DFT results

crystal & symmetry & case & method & remark & C 1s E$_B$(defective) − E$_B$(pristine) in the initial-state picture for an atom 1.1 Å from the defect centre [eV] & C 1s binding-energy shift from the defect-free crystal in the initial-state approximation (average of 2 atoms 2.4 Å from the defect center) [eV] & C 1s binding-energy shift from the defect-free crystal in the initial-state approximation (average of 2 atoms 2.5 Å from the defect center) [eV] & Si 2p binding-energy shift from the defect-free crystal in the initial-state approximation (average of 4 atoms 2.7 Å from the defect center) [eV] & C 1s E$_B$(defective) − E$_B$(pristine) in the initial-state picture for an atom 3.2 Å from the defect centre [eV] & C 1s binding energy shift from the defect-free crystal in the initial-state approximation, for one atom 3.4 Å from the defect centre (lower value of 2 site types at this distance) [eV] \\
\hline
4H-silicon carbide & P6$_3$mc, #186 & Ti atom occupying a Si lattice site paired with a P atom occupying a Si lattice site, 4H, q = +1, Si site (4 × C at 1.88–1.89 Å) & r2SCAN meta-GGA & such values missed their lab check & 0.73 & 1.21 & 0.09 & 0.49 & 1.11 & 0.00 \\